DFT results

We ran r2SCAN on NdSeF [P4/nmm] (remark: 4f moments left out) and found that its magnetic moment per atom is 0.0 Bohr magnetons per atom.
When cubic spinel ZIS is calculated with r2SCAN, the magnetic moment per atom is 0.0 Bohr magnetons per atom.
We ran r²SCAN+rVV10 on copper barium tin selenide [Ama2, no. 40] and found that its magnetic moment per atom is 0.0 Bohr magnetons per atom.
When CoHf2N2 [I4/mmm] is calculated with r2SCAN, the magnetic moment per atom is 0.2 Bohr magnetons per atom.
We ran r²SCAN+rVV10 on KCaAg2Te4 [I4mm, no. 107] and found that its magnetic moment per atom is 0.0 Bohr magnetons per atom.
We ran HSE06 on Mg3BiSb [P21/m, no. 11] and found that its magnetic moment per atom is 0.0 Bohr magnetons per atom.
We ran r2SCAN on copper germanium selenide [Cc, no. 9] and found that its magnetic moment per atom is 0.0 Bohr magnetons per atom.
When BiInS3 [P21/m, no. 11] is calculated with vdW-DF-cx, the magnetic moment per atom is 0.0 Bohr magnetons per atom.